Computed values

surface reaction RhH* → Rh* + H* on the Si-terminated MnP-type RhSi(011) surface (axes b < a < c)
functional: RPBE//rev-vdW-DF2
remark: this method puts whole depositions too far uphill
ΔE_r (each adsorbed species calculated separately): 0.07 eV

amorphous Si₃N₄ with 4.3 NH₂ and 4.3 NH per 100 Å² of surface, reaction [C5H9O2]* + MoO2Cl2 → Cl* + [C5H9O2]MoO2Cl at a full inhibitor layer of pivalic acid (bound by tBuCOOH + NH2* → C5H9O2* + NH3; 3.4 per nm²), less one molecule per cell,, 1.16 nm² supercell
functional: optB88-vdW//r²SCAN+rVV10
remark: not checked against measurements; its edge-sharing tetrahedra may be unusually reactive; one patch of a glass that a learned potential made; the slab has a lower form
adsorbed-product state energy with respect to the isolated reactants: -0.33 eV
ΔE_rxn (separated reactants → separated products): 0.47 eV